Calculated properties

crystal, space group, case, method, remark, result
α-aluminum(III) oxide, R3̄c, "copper interstitial, charge +3, spin 1, about S6 symmetry, nucleus: O with 4 Al at 1.84 to 2.01 Å, 4.6 Å from the atom with the most spin, mean of 6 alike", HSE, -, isotropic ¹⁷O HFCC -0.67 MHz; ¹⁷O axial hyperfine parameter b with A∥ = a + 2b -0.65 MHz; ¹⁷O nuclear quadrupole coupling e²Qq/h 2.39 MHz; asymmetry parameter of the electric-field-gradient (EFG) tensor 0.54; atomic spin population (Voronoi partitioning) 0.006 electrons; integrated p spin density inside the atomic PAW sphere 0.005 electrons
ferroelectric orthorhombic hafnium(IV) oxide, -, "carbon-on-oxygen substitution, charge -1, spin 1/2, on the O site with 4 Hf at a mean 2.18 Å, about C1 symmetry, nucleus: O with 4 Hf at 2.12 to 2.26 Å, 2.53 Å from the atom with the most spin", PBEsol on HSE06 geometries, the electron may be partly the host's own, isotropic ¹⁷O HFCC -27.7 MHz; ¹⁷O axial hyperfine parameter b with A∥ = a + 2b -11.4 MHz; ¹⁷O nuclear quadrupole coupling e²Qq/h -1.13 MHz; atomic spin population (Voronoi partitioning) 0.075 electrons
α-quartz silicon(IV) oxide, -, "complex formed by an oxygen monovacancy and a hafnium-on-silicon substitution, charge +1, spin 1/2, about C1 symmetry, nucleus: O with 2 Si at 1.60 to 1.62 Å, 3.84 Å from the atom with the most spin", HSE, this charge is never the stable one, isotropic ¹⁷O HFCC -2.92 MHz; ¹⁷O axial hyperfine parameter b with A∥ = a + 2b -0.71 MHz; ¹⁷O nuclear quadrupole coupling e²Qq/h -5.38 MHz; asymmetry parameter of the electric-field-gradient (EFG) tensor 0.21; atomic spin population (Voronoi partitioning) 0.004 electrons; integrated p spin density inside the atomic PAW sphere 0.003 electrons
monoclinic gallium sesquioxide, -, "nitrogen interstitial, charge +1, spin 1, about Cs symmetry, nucleus: O with 4 Ga at 1.89 to 2.10 Å, 2.81 Å from the atom with the most spin, mean of 2 alike", HSE, -, isotropic ¹⁷O HFCC -5.02 MHz; ¹⁷O axial hyperfine parameter b with A∥ = a + 2b -2.31 MHz; ¹⁷O nuclear quadrupole coupling e²Qq/h -2.66 MHz; asymmetry parameter of the electric-field-gradient (EFG) tensor 0.18; atomic spin population (Voronoi partitioning) 0.025 electrons; integrated s spin density inside the atomic PAW sphere 0.001 electrons
wurtzite ZnO, P63mc, "Ni on Zn's site, charge +1, spin 3/2, about C3v symmetry, nucleus: O with 4 Zn at 1.96 to 1.98 Å, 4.94 Å from the atom with the most spin, mean of 3 alike", r2SCAN on HSE06 geometries, in a test radical the isotropic part was over 25% off the all-electron value, isotropic ¹⁷O HFCC -0.62 MHz; ¹⁷O axial hyperfine parameter b with A∥ = a + 2b -0.42 MHz
monoclinic ZrO2, P21/c, "Cu on Zr's site, charge -2, spin 1/2, about C1 symmetry, nucleus: O with 1 Cu at 1.96 Å and 3 Zr at 2.13 to 2.25 Å, 1.96 Å from the atom with the most spin", PBEsol on HSE06 geometries, -, isotropic ¹⁷O HFCC -33.0 MHz; ¹⁷O axial hyperfine parameter b with A∥ = a + 2b -11.4 MHz; ¹⁷O nuclear quadrupole coupling e²Qq/h -1.98 MHz; atomic spin population (Voronoi partitioning) 0.069 electrons
rutile titanium(IV) oxide, P4₂/mnm, "iron-on-titanium substitution, charge 0, spin 2, about D2h symmetry, nucleus: O with 2 Ti at 1.88 to 1.89 Å and 1 Fe at 2.05 Å, 2.05 Å from the atom with the most spin, mean of 2 alike", DD-PBE0 on HSE06 geometries, -, isotropic ¹⁷O HFCC -17.0 MHz; ¹⁷O axial hyperfine parameter b with A∥ = a + 2b -2.57 MHz; ¹⁷O nuclear quadrupole coupling e²Qq/h -2.23 MHz; atomic spin population (Voronoi partitioning) 0.078 electrons
ordered Hf₀.₅Zr₀.₅O₂, Pc, "germanium-on-hafnium substitution, polar orthorhombic phase, Hf and Zr in alternate (001) planes, charge -1, spin 1/2, about C1 symmetry, nucleus: O with 1 Hf at 2.09 Å, 2 Zr at 2.10 to 2.22 Å and 1 Ge at 2.39 Å, 2.39 Å from the atom with the most spin", r2SCAN on HSE06 geometries, this charge is never the stable one; in a test radical the isotropic part was over 25% off the all-electron value, isotropic ¹⁷O HFCC -27.6 MHz; ¹⁷O axial hyperfine parameter b with A∥ = a + 2b -6.44 MHz